Within HSE06, Ca2ZnAlO3(PO4) in P21 is found to have a theoretical band gap of 5.72 eV.
CaLaTh2N4 in P2/m was studied in r2SCAN, where its shear modulus equals 77 GPa and its Young's modulus equals 196 GPa.